Simulation summary

DFT-r2SCAN gives Y4ZrSi3 (P-31m) a bulk modulus of 82.8 GPa.

DFT-r2SCAN gives Sc₆Ga₂N (Fm-3m, #225) a bulk modulus of 81.4 GPa.

r2SCAN+rVV10 predicts that MgHgSe2 (Cm) has a bulk modulus of 43.5 GPa.

r2SCAN+U gives NiPtTaO₆ (P4₂nm, #102) a bulk modulus of 206 GPa.

DFT-r2SCAN gives LiNb₂O₄ (Pnnm, #58) a bulk modulus of 86.6 GPa.

DFT-r2SCAN gives Sc₄ZrAg₃ (P4/mmm, #123) a bulk modulus of 77.3 GPa.

r2SCAN+rVV10 predicts that Bi₂Te₂S (P2₁/m, #11) has a bulk modulus of 34.0 GPa.

DFT-r2SCAN gives Cs₂Ba₂(CO₃)₃ (I2₁3, #199) a bulk modulus of 40.9 GPa.